First-principles data

Crystal & Space group & Functional & Remark & Result \\
\hline
Heusler Ru$_{2}$VSi & - & GGA-PBEsol & not the ground state & density of electronic states g(E) within roughly 0.2 eV on either side of the Fermi level 0.839 states/eV per atom; average band velocity magnitude at E$_{F}$ 2.031 10⁵ m/s; spin polarisation near the Fermi level 70.19 %; maximum spin magnetic moment on a single atom 0.798 Bohr magnetons \\
BeCsBrCl$_{2}$ & Cc & r2SCAN meta-GGA & doubtful & harmonic mean of the directional hole effective masses 2.577 m₀ \\